Calculations on Mo3Si (Pm-3n) (Cr3Si-type structure, in tension along [110], other stresses relaxed) with DFT (r2SCAN) (remark: past the first instability in r2SCAN) yield a deformation energy ΔE at 20% strain in tension of 361.6 meV/atom, a deformation energy ΔE at 22.5% strain in tension of 426.1 meV/atom, a deformation energy ΔE at 25% strain in tension of 490.7 meV/atom, a deformation energy ΔE at 27.5% strain in tension of 554.8 meV/atom, a deformation energy ΔE at 30% strain in tension of 617.8 meV/atom and a deformation energy ΔE at 32.5% strain in tension of 679.3 meV/atom.